Calculated properties

La₂SiO₅ (C2/c), (La_Si + Si_La) defect complex, charge: 0
functional: DFT-r2SCAN
remark: ends as another defect, in which an exchanged atom lies far from the site that it was given
swap energy ΔE_swap for two nearby atoms: 4.39 eV